| compound | space group | theory | V/N [A^3/atom] |
|---|---|---|---|
| MnPt4Cd3 | Pmmm | DFT (PBEsol) | 16.1 |
| Mg2Ni2Ga3 | C2/m | DFT (PBEsol) | 15.2 |